Computed values

compound; case; method; remark; result
a free-standing (100) film of 8 cation layers cut from tetragonal (P42/nmc) ZrO2; indexed on a 3.6 × 3.6 × 5.2 Å cell, with 3 NH3 taken up on each face per 37 Å² cell; r2SCAN+rVV10; not checked against measurements; "average q_Bader of surface O bound to 3 cations -1.32 e; mean cation–OH bond distance for 3-fold coordinated OH at the surface 2.43 Å; mean Bader charge qB of surface OH species shared by 3 metal centres -0.73 e; mean cation–OH bond distance for 2-fold coordinated OH at the surface 2.30 Å; mean Bader charge qB of surface OH species shared by 2 metal centres -0.72 e"
a free-standing (-101) film of 8 cation layers cut from monoclinic (P21/c) HfO2; with 3 NH3 taken up on each face per 35 Å² cell; r2SCAN+rVV10; "not checked against measurements; some molecules are loosely bound and turn easily; sensitive to the arrangement of H"; "average Bader charge of 3-fold cation-coordinated oxygen at the higher-vacuum-level surface -1.31 e; average cation–OH bond length for OH coordinated to 1 cation on the higher-vacuum-level face 2.09 Å; ⟨q_Bader⟩ for OH coordinated by 1 cation on the higher-E_vac surface -0.70 e"